DFT results

When the surface reaction Ru(C2H5)(CO)_ads → Ru(CO)_ads + C2H5_ads over Ru(10-11) is calculated with r²SCAN+rVV10//rev-vdW-DF2 (remark: the same calculation in rev-vdW-DF2 missed its lab check), the activation energy from the adsorbed reactant is 0.21 eV.

When the elementary step Al(CH3)2F* + * → Al(CH3)2* + F* on Mo(321) is calculated with rev-vdW-DF2 (remark: this method missed its lab check), the activation energy from the adsorbed reactant is 0.17 eV and the apparent activation energy relative to the gas-phase reactant is -2.22 eV.

When the elementary step CH3CHC* + * → CH2CHC* + H* on Ni(111) is calculated with rev-vdW-DF2 (remark: this method missed its lab check), the activation energy from the adsorbed reactant is 0.80 eV.

When the decomposition of adsorbed AlH(N(CH3)3) into adsorbed Al(N(CH3)3) and an adsorbed H atom on Rh(111) is calculated with r²SCAN+rVV10//rev-vdW-DF2 (remark: the same calculation in rev-vdW-DF2 missed its lab check; the slab's lower magnetic state isn't used), the activation energy from the adsorbed reactant is 0.06 eV.